Formula & Symmetry & System & experiment & Method & Theoretical VBM–CBM gap [eV] \\
\hline
In$_2$Al$_8$P$_5$Sb$_2$As$_3$ & Cm, monoclinic & - & - & HSE06@PBE & 1.1 \\
Al4TeSSe2 & P3m1 & - & - & GW (G0W0@PBE) & 1.4 \\
NaBiO$_2$ & I4$_1$/amd, tetragonal & - & - & r²SCAN & 1.2 \\
Zn$_2$Cd$_2$S$_2$SeTe & Pm, monoclinic & - & - & HSE06@PBE & 0.9 \\
LiMgPdHg & F$\bar{4}$3m, cubic & (110) facet, 4.6 Å film & - & PBEsol & 0.0 \\
InAlPAs & Cm, monoclinic & - & - & HSEsol & 1.5 \\
orthorhombic Ag$_3$Sn & - & - & band gap 0 eV (a metal, no gap) & LDA & 0.0 \\
Pb$_3$S$_2$Se & P$\bar{3}$m1, trigonal & (11$\bar{2}$0) facet, 8.4 Å film & - & HSE06 & 1.8 \\